When RhAgCs₂Cl₆ [P3̄m1] (biaxial ε∥ = +2%, (101̄0) plane) is calculated with mTASK, the calculated smallest direct gap is 2.070 eV.
When Pb3Zn2Te5 [I-4m2] is calculated with hybrid DFT (HSE06), the calculated smallest direct gap is 1.136 eV.
When Sc₂MgGeO₆ [R3] is calculated with hybrid DFT (HSE06), the calculated smallest direct gap is 6.294 eV.
When KHCl2 [R-3m] is calculated with DD-r²SCANH+SOC, the calculated smallest direct gap is 9.214 eV.
We ran HISS+SOC on Mg2CuGaSe4 [I-42m] and found that its calculated smallest direct gap is 2.621 eV.
When Zn₂CdS₂Se [I4̄m2] (under 2 GPa) is calculated with hybrid DFT (HSE06), the calculated smallest direct gap is 2.542 eV.
We ran optB88-vdW on CdSnSiO5 [C2/c] (at 16 GPa) and found that its calculated smallest direct gap is 2.651 eV.
We ran DFT (r2SCAN) on GaSrAs [P3m1] and found that its calculated smallest direct gap is 0.851 eV.
We ran DFT (r2SCAN) on Cd3Mg2S4Se [R3m] and found that its calculated smallest direct gap is 1.616 eV.
We ran DD-r²SCANH on zincblende MgSe (biaxial ε∥ = +1.6%, (001) plane) and found that its calculated smallest direct gap is 4.352 eV. Experimentally, unstrained MgSe (zincblende, F-43m) has a band gap of 4.0 eV.
When GeAsSe [Pnna] (biaxial ε∥ = +3%, (001) plane) is calculated with DD-PBE0, the calculated smallest direct gap is 1.742 eV.
We ran DFT (r2SCAN) on ScSbS₂ [P1] (using the ScBiS₂ cell parameters) and found that its calculated smallest direct gap is 1.453 eV.
When Si₃GeO₈ [Pmmm] is calculated with r²SCANh, the calculated smallest direct gap is 5.954 eV.
We ran DD-PBE0 on Fr2CaTe2 [Ibam] and found that its calculated smallest direct gap is 3.630 eV.
We ran AM05 on Al₂In₃P₄As [R3m] and found that its calculated smallest direct gap is 1.099 eV.
We ran hybrid DFT (HSE06) on Zn₅MgS₂Se₄ [Cm] (uniaxially strained by -0.5% along [001]) and found that its calculated smallest direct gap is 2.752 eV.
When wurtzite MgTe (biaxial ε∥ = +3%, (0001) plane) is calculated with PBEsol+D3(BJ), the calculated smallest direct gap is 2.181 eV. When unstrained MgTe (β, wurtzite, P63mc) is measured, the band gap is 3.49 eV (direct).
We ran hybrid DFT (HSE06) on Mg2CdSe2Te [Cmc21] and found that its calculated smallest direct gap is 2.778 eV.
We ran r²SCAN+D3(BJ)-ATM on HgCuAgSiSe₄ [I4̄] and found that its calculated smallest direct gap is 0.205 eV.
We ran DFT (r2SCAN) on KCuO [I4/mmm] (+3% biaxial strain in the (001) plane, other dimensions held) and found that its calculated smallest direct gap is 1.554 eV.
We ran DFT (LDA) on InNaRb₂Cl₆ [Fm3̄m] and found that its calculated smallest direct gap is 3.135 eV.
When beta-BeO (biaxial ε∥ = -1%, (110) plane) is calculated with CAM-B3LYP, the calculated smallest direct gap is 12.79 eV. Experiment gives unstrained BeO (wurtzite, P63mc) a band gap of 10.5 eV (approximate value).
We ran DD-r²SCANH on In3Al4P4As3 [R3m] and found that its calculated smallest direct gap is 1.980 eV.
We ran DD-r²SCANH on AlGa₂InP₄ [P4̄2m] and found that its calculated smallest direct gap is 2.270 eV.